{"formula": "wurtzite gallium monoarsenide", "sg": "#186", "case": "+2.25% [0001]/[11-20] shear strain", "xc": "PET-MAD-S 1.6 (machine-learned potential)", "minimum optical phonon frequency ω_min at the Γ point (imaginary modes negative) [cm^-1]": 63.35}